DFT results

Compound & Space group & Method & Result \\
\hline
orthorhombic MnN₃Th₂ & Immm & r²SCAN & volume 14.4 Å³ per atom \\
Sc3RhS6 & C2/c & r2SCAN+D4 & density 3.59 g/cm³; energy above competing phases 47 meV/atom \\